With r²SCAN+rVV10, we obtain for Li1 Pb2 Sb1 Te4 (C2/m) a total magnetic moment per atom of 0.00 μB/atom.